ScGaAl2P4 (space group No. 6); DFT-PBEsol; average electron effective mass 0.36 m0
Hg2ZnCdTe4 (space group I-42m); DFT-PBE (remark: doubtful: the gap is so narrow that the bands may be inverted); average electron effective mass 0.02 m0
Al4In2P3As3 (space group No. 8); DFT-PBEsol; average electron effective mass 0.33 m0
Ca12N4AsP3 (space group No. 6); rev-vdW-DF2; average electron effective mass 0.44 m0
MgZnCd2O4 (space group Pm); mBJ; average electron effective mass 0.35 m0
ordered Cs1.5K0.5AgBi (space group No. 6); PBE+D3(BJ); average electron effective mass 0.19 m0
Pb6S3SeTe2 (space group No. 10); DFT (r2SCAN) (remark: doubtful); average electron effective mass 0.17 m0
Ga2BSbP2 (space group P1); PBE+D3; average electron effective mass 0.26 m0
Zn5S3Te2 (space group C2); DFT-PBE; average electron effective mass 0.14 m0
lutetium niobate (space group No. 4); DFT-PBEsol; average electron effective mass 1.97 m0
Cs2RbSn3I9 (space group No. 164); PBE+D3; average electron effective mass 0.10 m0
α-bismuth triselenide, 2D form, 1 layer thick; rev-vdW-DF2; average electron effective mass 0.11 m0
Hf3SSe5 (space group No. 8); r²SCAN+D3(BJ)-ATM (remark: doubtful); average electron effective mass 0.47 m0
HfSSe (space group No. 11), 2D form, 1 layer thick; PBE+D3(BJ) (remark: doubtful: the result may have an error that comes from the set-up or the analysis); average electron effective mass 0.37 m0
Rb2Al2As2O7 (space group No. 44); DFT (LDA); average electron effective mass 1.02 m0
Mg2Zn3CdO6 (space group No. 8); DFT-PBE; average electron effective mass 0.20 m0
HfSnS4 (space group No. 74); DFT-PBE; average electron effective mass 0.19 m0
Hf2ZrSnSi4O16 (space group No. 115); DFT-PBEsol; average electron effective mass 0.60 m0
CuAg3SO (space group No. 160); PBE+U; average electron effective mass 0.40 m0
La8O4SeS7 (space group No. 6); DFT-PBEsol; average electron effective mass 0.65 m0
CaPbHfTiO6 (space group No. 6); mBJ (remark: doubtful); average electron effective mass 1.51 m0
ordered Al4Sb0.5As2.5Bi (space group No. 121); DFT-PBE; average electron effective mass 0.06 m0
ordered Ge2Sn0.5Si0.5N4 (space group No. 160); DFT-PBE; average electron effective mass 0.24 m0
BiSbSeTe2 (space group No. 160), 2D form, 1 layer thick; PBE+D3(BJ); average electron effective mass 0.10 m0